Task: estimate the CCSD(T)//ωB97X-D3(BJ) result for the gas-phase ion-pair formation e⁻ + La(OMe) → La⁺ + OCH3⁻ + e⁻ (remark: not checked against measurements; an atom's spin-orbit lowering may be too small).
Answer: thermochemical reaction threshold ΔE(0 K) 9.18 eV

Task: estimate the DFT-PBEsol result for the step along [001] on the (110) surface of RuAl in Pm-3m (unreconstructed, one layer high, from the vicinal (210) surface with terraces 6.3 Å wide, lowest-energy edge termination in PBEsol at midway chemical potentials, whose least coordinated atom is Al with 8 neighbours, with 0.5 more Al atoms per period than the crystal and its terraces would have, for the Al atom with 8 neighbours within 3.09 Å).
Answer: atomic shift from the bulk-truncated position perpendicular to the vicinal plane (positive toward the vacuum) -0.15 Å and average bond length change relative to bulk -2.4 %

Task: estimate the optB88-vdW//r2SCAN+rVV10 result for trimethylamine adsorbed on methylated amorphous SiO2 with 2.8 Si-CH3/nm² and 1.4 OH/nm² (model of SiOCH) (1.45 nm² cell) (remark: not checked against measurements; one patch of a glass that a learned potential made; the slab may have a lower form).
Answer: molecular ΔE_ads (negative for binding) -0.92 eV

Task: estimate the r2SCAN-D4//ωB97X-D3(BJ) result for the gas-phase dissociation P(O)H → PH + O (remark: not checked against measurements).
Answer: 0 K bond dissociation energy 5.67 eV

Task: estimate the r2SCAN+rVV10 result for pentakis(dimethylamido)tantalum adsorbed on a full inhibitor layer of (dimethylamino)trimethylsilane (bound by SiMe3(NMe2) → SiC5H14N* + ½ H2; 1.9 per nm²) on clean Ru(0001) surface (1.57 nm² cell) (remark: not checked against measurements).
Answer: molecular ΔE_ads (negative for binding) -0.64 eV

Task: estimate the PBEsol on rescaled r2SCAN geometries result for a self-supporting film (orientation (100), thickness 0.63 nm) of cubic W (tungsten) in Im-3m, no. 229 (4 atomic layers) (remark: this method missed its lab check on elements' work functions).
Answer: work function 4.22 eV

Task: estimate the B2GP-PLYP-D3(BJ)//ωB97X-D3(BJ) result for the gas-phase dissociative ionization e⁻ + RhCp(CO)(NMe3) → RhCp(NMe3)⁺ + CO + 2 e⁻ (remark: not checked against measurements).
Answer: thermochemical reaction threshold ΔE(0 K) 7.96 eV

Q: What does optB88-vdW//rev-vdW-DF2 give for the decomposition of chemisorbed or physisorbed COH to surface-bound CO and H on Co/Si-terminated CoSi(100) (remark: not checked against measurements)?
A: The reaction energy with each species adsorbed separately is -1.73 eV.

Q: What does harmonic transition-state theory on RPBE//rev-vdW-DF2 give for the reaction Ir(EtCp)(chd)* → Ir(cyclo[C(CHCH3)CHCHCHCH])(chd)* + H* on Ir(111) precovered with 5.0 O per nm² (1.61 nm² cell, chd: 1,3-cyclohexadiene) (remark: any barrier to entering the layer is left out; may be too fast, as any rise to the separated fragments isn't counted)?
A: The log10 γ (reaction probability per gas-phase collision with the surface, no blocking by the layer, 300 °C) is -16.5.

Q: What does harmonic transition-state theory on RPBE//rev-vdW-DF2 give for MoO2(C2H5)I(a) → MoO2(C2H4)I(a) + H(a) on the Mo(110) facet?
A: The log₁₀ of the forward rate constant k_f (s⁻¹) at 200 °C is 5.0, the log₁₀ of the forward rate constant k_f (s⁻¹) at 300 °C is 6.3, the log₁₀ of the forward rate constant k_f (s⁻¹) at 400 °C is 7.2 and the log10(k_rev/s⁻¹) at 300 °C, per site at unit coverages is 3.1.

Task: estimate the LC-ωPBE-D3(BJ)/SMD//B3LYP-D4 result for the aqueous cleavage of the Si-N bond of Si(OH)3-NHSi(OH)3 (a cluster model of silicon nitride) by water (helped by H3PO4) (3 further explicit waters, etchant at 1 mol/L, associative path) (remark: this method missed its lab check).
Answer: complexation free energy at 25 °C (reactant complex minus separated reactants) 20.0 kJ/mol, ΔG of TS1 for Si-O bond formation at 25 °C with respect to the separate reactants 46.8 kJ/mol, ΔG(INT) vs. separated reactants (adduct, 25 °C) 22.7 kJ/mol and relative Gibbs energy of the post-reaction complex (25 °C, separated reactants as zero) -40.5 kJ/mol

Q: What does r2SCAN+rVV10 give for an isolated slab with 6 metal-atom layers built from bulk P21/c ZrO2 in the (010) orientation (with 1 × (3 O replaced by 2 N) on each face per 27 Å² cell) (remark: not checked against measurements)?
A: The mean interplanar spacing of cation planes 1 and 2 over both film surfaces, indexed from each surface inwards is 2.463 Å, the mean interplanar spacing of cation planes 2 and 3 over both film surfaces, indexed from each surface inwards is 2.623 Å and the mean interplanar spacing of cation planes 3 and 4 over both film surfaces, indexed from each surface inwards is 2.618 Å.

Task: estimate the RPBE//r2SCAN+rVV10 result for the reaction Al* + 3 Hacac(g) → Al vacancy holding 3 H + Al(acac)3(g) at a top Al atom (originally bonded to 3 O) on bare amorphous Al2O3 surface (1.11 nm² cell) (remark: r2SCAN+rVV10 missed its lab check on which materials etch; one patch of a glass that a learned potential made).
Answer: ΔE_rxn per atom removed (overall reaction) -2.62 eV

Q: What does DFT-PBEsol give for Ti_i migration in GaN (gallium(III) nitride) (path: the lowest for long-range travel within one plane, charge +3) (remark: the supercell may bias an open shell's anisotropy; not checked against measurements)?
A: The minimum eigenvalue of ΔP_ij = P_ij(saddle) − ⟨P_ij(ground state)⟩, averaged over orientations, P being the elastic dipole tensor (positive for expansion) is -3.1 eV, the intermediate principal component of the activation elastic dipole, saddle point minus orientation-averaged ground state (positive if it expands the crystal) is 7.6 eV and the largest eigenvalue of ΔP_ij = P_ij(saddle) − ⟨P_ij(ground state)⟩ averaged over orientations (positive for lattice expansion) is 11.7 eV.

Q: What does r2SCAN on r2SCAN+rVV10 geometries give for intact adsorbed HNMe2 on clean AlN(10-10) slab (coverage 1.08 per nm²)?
A: The adsorption-induced vacuum level shift ΔE_vac (relative to the surface without adsorbate) is -0.97 eV.

Task: estimate the DD-PBE0 on HSE06 geometries result for phosphorus substituting for silicon next to carbon substituting for silicon in beta-silicon nitride (charge 0, spin 1/2, about C1 symmetry).
Answer: total net spin on carbon atoms 0.65 electrons, total net spin on nitrogen atoms 0.20 electrons, total net spin on phosphorus atoms 0.01 electrons and total net spin on silicon atoms 0.14 electrons

Q: What does ωB97M-V//ωB97X-D3(BJ) give for gaseous GaMe(CF3)⁻ (anion of: methyl(trifluoromethyl)gallium)?
A: The ground-state multiplicity is 1.

Task: estimate the DFT-r2SCAN result for an extra Ru atom in OSG (SiCOH) in which one quarter of the bridges are CH2 (charge +3, mean over cells' lowest sites) (remark: the glass is a bond-switching model; an electronic state is unsure).
Answer: Ru Bader charge 1.30 e and total spin moment of the cell 2.3 μ_B

Task: estimate the transition-state theory on ωB97M-V//r2SCAN+rVV10 result for the reaction O-[C4H12NSi]* + Hf(OtBu)4 → O-Hf(OtBu)3* + [C4H12NSi]OtBu (Hf(OtBu)4 = tetrakis(tert-butoxo)hafnium) at a full inhibitor layer of bis(dimethylamino)dimethylsilane (bound by SiMe2(NMe2)2 + H* → SiC4H12N* + C2H7N; 1.7 per nm²) on amorphous HfO2 with 6.7 OH per nm² (1.19 nm² cell, gas at 10 Pa) (remark: not checked against measurements; crowded by its periodic images; from a constrained structure, not a true saddle; one patch of a glass that a learned potential made; with estimated vibrations).
Answer: log10 of the surface reaction rate constant relative to the adsorbed state, k in s⁻¹, T = 250 °C -8.8

Task: estimate the optB86b-vdW result for a 5-layer stack of WS2 in AbA BaB AcA CaC AcA stacking (sites lettered from the bottom, anions in capitals) (remark: not checked against measurements).
Answer: calculated band gap 1.09 eV

Task: estimate the r2SCAN+rVV10 result for the removal of one surface atom as TiCl4(g) on TiN(111), with a full layer of O in the places of the next N, after adsorbing 19.4 Cl per nm² (0.93 nm² cell) (remark: not checked against measurements; a rebuilt layer, which a real surface needn't reach; an upper bound).
Answer: E_rem, lowest value among the sites found, any ligands sourced from the surface 2.66 eV

Q: What does HISS give for O vacancy in the vicinity of the a-InGaZnO4/a-HfO2 interface (0.5 Å into the amorphous InGaZnO4 from interface 2, total charge 0, reaction: the O vacancy + H2 → 2 H on its cations) (remark: one path at one site in one model; the H2 is bound to the site; the reactants have a lower arrangement; not checked against measurements)?
A: The forward reaction barrier is 0.08 eV and the total-energy change from initial to final state is -0.86 eV.

Task: estimate the DFT-PBEsol result for the fcc Rh(111) / 1 atomic plane of hcp Ru(0001) / fcc Rh(111) junction (listed from the bottom up, strained by up to 0.4%, close-packed rows parallel, the two leads twinned) (remark: the same calculation in r2SCAN missed its lab check; an idealized interface).
Answer: adhesion energy between the ruthenium layer and the upper rhodium 5.60 J m⁻²

Task: estimate the HISS result for N on O's site in amorphous In-Ga-Zn oxide (In:Ga:Zn = 1:1:4) (at an O site originally bonded to Zn at 1.99 Å, Zn at 2.03 Å, Zn at 2.04 Å, Zn at 2.09 Å) (remark: a learned potential made the glass; not checked against measurements, and a related check on crystals missed; a single hole may be bound too weakly; one site in one model).
Answer: charge-state transition level (+/0) under the CBM 1.38 eV, charge-state transition level (0/−) under the CBM 1.34 eV, charge-state transition level (+/0) referenced to the VBM 1.90 eV and charge-state transition level (0/−) referenced to the VBM 1.94 eV